Simulation summary

RPBE predicts that zinc volume diffusion in crystalline fcc copper (remark: the same calculation in r2SCAN missed its lab check) has a migration barrier of the Zn_Cu–V_Cu complex of 0.70 eV.